Simulation summary

DD-RSH-CAM run on 4H-silicon carbide [P6_3mc], W on the Si site, on the 2a site with 4 C neighbours at a mean 1.88 Å finished: closest tungsten–carbon distance, charge state -1 = 2.04 Å, magnitude of the W displacement from its lattice site for defect charge -1 = 0.10 Å